{"formula": "wurtzite aluminum nitride", "case": "Co-for-Al substitution, μ_tot(q = -1) = 3 μB, μ_tot(q = -2) = 2 μB", "xc": "r2SCAN", "remark": "such values missed their lab check", "0 K emission peak width (FWHM) for capture of a VBM hole by the -2 charge state [eV]": 0.52}